First-principles data

At the r2SCAN level, a N_P center in tetragonal tantalum phosphide (TaP) [I41md] (1 in 18) shows a cell length a of 3.298 Å, a mean distance between the dopant and its 6 nearest neighbours of 2.400 Å and a per-atom volume change ΔV/V0 of -1.705 %. At the r2SCAN level, FeGe5N6O3 [P1] (middle pair) shows a calculated widest gap in the density of states around EF of 0.847 eV and a calculated highest occupied to lowest unoccupied eigenvalue gap of 0.341 eV. At the PET-OMat-S+D3(BJ) (machine-learned potential) level, a Ge_In center in tetragonal AlInLi2Se4 [I-42m] (1 in 4) shows a substitution energy E_sub of 1.28 eV. At the HSE06+D3(BJ) level, a W_Mo center in orthorhombic MoO6TeZn [P21212] (1 in 4) shows a calculated widest gap in the density of states around EF of 4.159 eV and a calculated highest occupied to lowest unoccupied eigenvalue gap of 4.159 eV. At the HSE06 level, triclinic Bi2Mg3N8Sb2Zn [P1] shows an energy of mixing ΔE_mix (reference states: Mg2BiSbN4 and Zn2BiSbN4, both in space group Pmn21) of 1.015 meV atom⁻¹. According to MACE-MPA-0 (machine-learned potential), the (110) surface of NiCuTe [F-43m] (8.2 Å film) has an E_surf of 0.58 J/m^2. At the PBEsol level, full-Heusler AuBa2Sb(110) (8.6 Å film) shows an E_surf of 0.51 J/m^2. According to r2SCAN, Sr substituting for Ba in BaNi3 [P63/mmc] (1 in 8) has a cell length a of 4.078 Å, a c lattice constant of 10.58 Å, a mean distance between the dopant and its 2 nearest neighbours of 2.828 Å and a per-atom volume change ΔV/V0 of -0.799 %. According to HSE06, a Ge_Sb center (5-fold site) in a sheet of FInS4Sb2 (1 in 8) has a calculated widest gap in the density of states around EF of 1.145 eV, a calculated highest occupied to lowest unoccupied eigenvalue gap of 1.145 eV, a total spin magnetic moment of the cell of 1 μB and a largest atomic spin magnetic moment of 0.237 μB. At the LDA level, S substituting for I in CaI2 [R-3m] (1 in 24) shows a calculated widest gap in the density of states around EF of 3.115 eV and a calculated highest occupied to lowest unoccupied eigenvalue gap of 0.197 eV. Experiment gives undoped CaI2 (P-3m1) a band gap of 6.0 eV. At the r2SCAN+SOC level, orthorhombic Ge3Sn [Pmm2] (remark: doubtful: it includes the strain energy of another functional's geometry) shows a ΔEf of 0.06 eV atom⁻¹. At the HSE06+D3(BJ) level, monoclinic Al2S3SeTe [Cm] shows a CBM effective mass of 0.26 m0. At the HSE06 level, tetragonal Re4Si2Y [P42/mnm] shows a calculated E_gap of 0.00 eV. According to PBEsol, monoclinic AsGa2Sb(100) [P21] (7.6 Å film) has a CBM depth below vacuum of 4.20 eV. At the AM05 level, trigonal Cl6CsLiTe [P312] shows a volume of 34.2 A^3/atom. At the HSE06 level, a neutral Vac_N center in monoclinic AlGaNSb [Cc] (40-atom cell) shows a calculated widest gap in the density of states around EF of 0.543 eV and a calculated highest occupied to lowest unoccupied eigenvalue gap of 0.000 eV. According to LDA, a neutral Vac_S center in thiospinel nickel cobalt sulfide (28-atom cell, from the pure elements) (remark: doubtful: it includes the strain energy of another functional's geometry) has a formation energy E_f of 3.44 eV. At the AM05 level, a Pt_Pd center in delafossite CoO2Pd [R-3m] (25% Pt) shows an electronic DOS in a window of about ±0.4 eV centered on the Fermi energy of 0.306 states/eV per atom. At the LDA level, a C_N center (site 4 of 4) in rhombohedral AlGa3N4 [R3m] (1 in 16) (remark: doubtful: the moment doesn't fit the electron count, so bands are partly filled on this k-mesh) shows a total spin magnetic moment of the cell of 0.638 μB and a largest atomic spin magnetic moment of 0.329 μB. According to HSE06, monoclinic cesium uranyl chloride (Cs2UO2Cl4) [C2/m] has a calculated widest gap in the density of states around EF of 4.261 eV and a calculated highest occupied to lowest unoccupied eigenvalue gap of 4.261 eV. According to PET-OMat-S (machine-learned potential), the (010) surface of Cd4HgTe5 [Cm] (6.9 Å film) has an E_surf of 0.19 J/m^2. At the HISS level, inverse Heusler Mn2FeAl [F-43m] shows an electronic DOS in a window of about ±0.2 eV centered on the Fermi energy of 0.511 states/eV per atom, a spin polarisation near the Fermi level of -56.28 % and a largest atomic spin magnetic moment of 3.795 μB. At the PBEsol level, the (100) surface of Co2Ni3Al2 [C2/m] (3.7 Å film) shows a WF of 4.35 eV. At the PBEsol level, hexagonal Hg3Y(10-10) [P63/mmc] (11.3 Å film) shows a WF of 3.58 eV.